Q: What does GGA-PBEsol give for YHf2 in R-3m?
A: The bulk resistivity at room temperature is 66.9 μΩ·cm.